Compound & Symmetry & Functional & ΔEf [eV per atom] & experiment \\
\hline
orthorhombic Ti₂O₃ & Immm & r2SCAN & -3.18 & Ti2O3 (β, R-3c): formation enthalpy = -1520.9 kJ/mol (298 K) \\
Ta7C & C2/m & r2SCAN & -0.18 & - \\
monoclinic Ni₂Pd₄Cu₃ & C2/m & r2SCAN & -0.04 & - \\
orthorhombic Sc₅Si₂Bi₂ & Cmce & r2SCAN+rVV10 & -0.87 & - \\